DFT results

Calculations on a (100) slab of GaNaCl₄ [#19] with r²SCAN (remark: perhaps lowered by a distortion) yield a surface energy of 0.12 J/m2.

Calculations on a (201) slab of SnMg₁₅Te₈S₈ [#5] with r²SCAN yield a surface energy of 0.45 J/m2.

Calculations on a (213̄0) slab of Al₃IrTi₂ [#194] with r²SCAN yield a surface energy of 1.82 J/m2.

With r²SCAN, we obtain for a (310) slab of TaAg₃Te₄ [#215] (remark: may be polar) a surface energy of 0.39 J/m2.

With r²SCAN, we obtain for the (100) surface of SnSiS4 [I-4] a surface energy of 0.47 J/m2.

Calculations on a (100) slab of BiSnPt₂Ba [#11] with r²SCAN+rVV10 yield a surface energy of 0.87 J/m2.

With r²SCAN+rVV10, we obtain for the (112) surface of La2Y2O [P4/mmm] a surface energy of 1.16 J/m2.

Calculations on a (202̄1) slab of AlCuGd [#189] with r²SCAN yield a surface energy of 1.36 J/m2.